DFT results

| Crystal | Symmetry | Case | experiment | Functional | Result |
|---|---|---|---|---|---|
| monoclinic Ag₂ZrTe₃ | C2/m | start: r²SCAN | - | G0W0 from r2SCAN | minimum direct G0W0 band gap (r2SCAN starting point) 1.04 eV; Eg,dir − Eg (G0W0 on r2SCAN) 0.13 eV |
| CaTa2O6 | Pnma | (201) surface | - | r2SCAN | ionization potential 6.2 eV |
| rhombohedral Ti₈C₄N | R-3m | - | - | r2SCAN | density ρ 4.68 g/cm³; energy relative to competing phases 15 meV/atom; E_coh 6.61 eV/atom; D(EF) 0.39 per eV per atom |
| orthorhombic Zr₃SiO | Cmcm | - | - | r2SCAN+rVV10 | total magnetic moment per atom 0.0 μB/atom |
| zinc-blende GaSb | F-43m | - | - | the study of doping limits (r2SCAN+rVV10, against HSE06's band edges) | n-type doping limit below the conduction band minimum -0.12 eV; p-type doping limit above the VBM -0.85 eV; max(n-type doping limit below CBM, p-type doping limit above VBM) -0.12 eV |
| η-Nb₃Cr₃C | - | - | - | r2SCAN | B0 250 GPa |
| tetragonal Ba₄Nb₄O₁₁ | P4/mmm | - | - | r2SCAN | rigidity modulus 88 GPa; Young's modulus 224 GPa |
| Co15GeB16 | Cm | - | - | r2SCAN | total magnetic moment per atom 0.0 μB/atom |
| tetragonal Ba₄In₂Te₂Se₅ | P4/mbm | - | - | r2SCAN+rVV10 | density ρ 5.65 g/cm³; energy relative to competing phases -13 meV/atom; E_coh 4.24 eV/atom |
| Ni6InSi | P4/mmm | - | - | r2SCAN | B0 199 GPa |
| triclinic Ba₇Sr₈TaO₄(O₂)₁₄ | P1 | - | - | HSE06 | calculated Eg (direct) 1.46 eV |
| rhombohedral La₂Mg₅Zn₁₂ | R-3m | - | - | r2SCAN+rVV10 | total magnetic moment per atom 0.0 μB/atom |
| AgCuGa2O4 | P-6m2 | - | - | r2SCAN | rigidity modulus 54 GPa; Young's modulus 147 GPa |
| HfTe4 | P21/m | carriers: holes | - | HSE06 | smallest eigenvalue of the HSE06 hole effective mass tensor 0.08 m_e; maximum effective mass of holes over all directions with the HSE06 hybrid functional 9.57 m_e; assured hole density-of-states effective mass (HSE06) 0.37 m_e; Nv*K* for holes (HSE06) 3.7; assured p-type complexity factor at the HSE06 level 3.7; min[E_VB1(k) − E_VB2(k)] for the top two valence bands near the VBM (HSE06) 0.40 eV |
| triclinic AlGe | P-1 | - | - | r2SCAN | V/N 21 Å³ per atom |
| tetragonal Rb₄ZrSe₄ | P4₂/nmc | - | - | HSE06 | calculated band-gap energy 3.7 eV |
| K4UO5 | P-1 | (01-2) surface | - | r2SCAN | surface energy 0.5 J/m^2 |
| tetragonal Hf₄AlSi | I422 | - | - | r2SCAN | calculated band-gap energy 0.0 eV |
| orthorhombic YSBr | Pmmn | - | - | r2SCAN+D4 | energy barrier for interlayer sliding 4.02 meV/Å²; barrier height for layer gliding (at the higher-barrier gap where there are two) 4.02 meV/Å² |
| orthorhombic VCr₂C₂ (011) | Cmcm | - | - | r2SCAN+rVV10 | workfunction 4.1 eV |
| Ta5Mo4Co | P4/mmm | (001) surface | - | r2SCAN | surface energy 2.9 J/m^2 |
| LaCuSb2 | P4/nmm | (112) surface | - | r2SCAN | surface energy 0.8 J/m^2 |
| Ba2ZnGa | P21/m | (10-2) surface | - | r2SCAN | surface energy 0.5 J/m^2 |
| monoclinic Pb₄TiO₆ | Cc | - | - | r2SCAN | V/N 19 Å³ per atom |
| tetragonal Sr₃In₂O₆ (100) | I4/mmm | - | - | r2SCAN | surface energy 0.9 J/m^2 |
| FeAl2O4 | I41/amd | - | FeAl2O4 (cubic, Fd-3m): density = 4.3 g/cm³ (298 K) | r2SCAN+U | density ρ 4.26 g/cm³; energy relative to competing phases -7 meV/atom |
| monoclinic Dy₂Sc₃S₆ | C2/m | - | - | r2SCAN | density ρ 4.78 g/cm³; energy relative to competing phases 2 meV/atom; D(EF) 0.42 per eV per atom |
| tetragonal Ba₆Ga₂O₈(O₂) | I4/m | (101) face | - | r2SCAN | surface energy 0.5 J/m^2 |
| monoclinic MgSc₂Te₄ | C2/m | - | - | r2SCAN+rVV10 | V/N 29 Å³ per atom |
| Cd4Al6O12Te | I-43m | (210) surface, against: InP | - | r2SCAN+rVV10 | ionization potential (semilocal DFT) 7.14 eV; CBM depth below vacuum (semi-local functional) 4.03 eV |
| triclinic ordered Mg₀.₈₇₅Zn₀.₁₂₅VO₂ | P-1 | - | - | HSE06 | largest site-resolved magnetic moment 2.18 μ_B; magnetisation μ0M 0.00 T; energy change from FM to the most stable non-FM ordering -263.4 meV per magnetic atom |
| Cd4GeSe6 | Cc | neutral Se vacancy, Se-rich | - | r2SCAN+rVV10 | formation energy E_f 1.5 eV |